Task: estimate the PET-OMat-S (machine-learned potential) result for Fe₄Ir (I4/m) (remark: without LO-TO splitting).
Answer: top optical phonon 284 cm-1

Task: estimate the SevenNet-l3i5 (machine-learned potential) result for Ga₂Hf₂Pt (C2/m) (remark: without LO-TO splitting).
Answer: top optical phonon 232 cm-1

Task: estimate the PET-OMat-S (machine-learned potential) result for Al₅NiRh₂Ru₂ (P4mm) (remark: without LO-TO splitting).
Answer: top optical phonon 378 cm-1

Task: estimate the DFT-LDA result for CGe₃Si₂ (I4̄m2) (remark: without LO-TO splitting).
Answer: top optical phonon 560 cm-1

Task: estimate the GGA-PBEsol result for Bi₃InTe₆ (Cmc2₁) (remark: without LO-TO splitting).
Answer: top optical phonon 179 cm-1

Q: What does MACE-MPA-0 (machine-learned potential) give for BaGe₂Ni (R3̄m) (remark: without LO-TO splitting)?
A: The top optical phonon is 177 cm-1.

Task: estimate the GGA-PBEsol result for SrIrNiSb2 (P4/nmm) (remark: without LO-TO splitting).
Answer: top optical phonon 218 cm-1

Q: What does GGA-PBEsol give for InO₈V₂Y (I4̄m2) (remark: without LO-TO splitting)?
A: The top optical phonon is 920 cm-1.

Q: What does MACE-MPA-0 (machine-learned potential) give for Mg₂NiRhSb₂ (Ibam) (remark: without LO-TO splitting)?
A: The top optical phonon is 238 cm-1.

Task: estimate the PET-OMAD-S (machine-learned potential) result for CaPPd₂Si (I4mm) (remark: without LO-TO splitting).
Answer: top optical phonon 433 cm-1

Q: What does GGA-PBEsol give for NTi₂ (P3̄1m) (remark: without LO-TO splitting)?
A: The top optical phonon is 605 cm-1.

Task: estimate the PET-OMAD-S (machine-learned potential) result for AgCuSr (P6̄m2) (remark: without LO-TO splitting).
Answer: top optical phonon 171 cm-1

Task: estimate the GGA-PBEsol result for GeLaSeY (R3m) (remark: without LO-TO splitting).
Answer: top optical phonon 190 cm-1

Task: estimate the rVV10 result for AsSeCl (C2/m) (remark: without LO-TO splitting).
Answer: top optical phonon 254 cm-1

Task: estimate the GGA-PBEsol result for AlCaGa₂Pd₄ (R3̄m) (remark: without LO-TO splitting).
Answer: top optical phonon 382 cm-1

Task: estimate the GGA-PBEsol result for BeOsSi (I4mm) (remark: without LO-TO splitting).
Answer: top optical phonon 582 cm-1

Q: What does MACE-MPA-0 (machine-learned potential) give for Ni2GaP (P21/c) (remark: without LO-TO splitting)?
A: The top optical phonon is 367 cm-1.

Q: What does GGA-PBEsol give for IrRhSiZn (F4̄3m) (remark: without LO-TO splitting)?
A: The top optical phonon is 260 cm-1.

Q: What does GGA-PBEsol give for NaHgPS4 (I-4) (remark: without LO-TO splitting)?
A: The top optical phonon is 535 cm-1.

Task: estimate the GGA-PBEsol result for C₂SbSc₄Te (P6̄m2) (remark: without LO-TO splitting).
Answer: top optical phonon 516 cm-1

Q: What does rVV10 give for F₆InRh (C2/m) (remark: without LO-TO splitting)?
A: The top optical phonon is 577 cm-1.

Q: What does GGA-PBEsol give for Mn₂SbTi (Fm3̄m) (remark: without LO-TO splitting)?
A: The top optical phonon is 259 cm-1.

Q: What does GGA-PBEsol give for Sc5SiTe4 (I4/m) (remark: without LO-TO splitting)?
A: The top optical phonon is 367 cm-1.

Task: estimate the SevenNet-0 (machine-learned potential) result for Cl₂LiO₄Sb₃ (Amm2) (remark: without LO-TO splitting).
Answer: top optical phonon 542 cm-1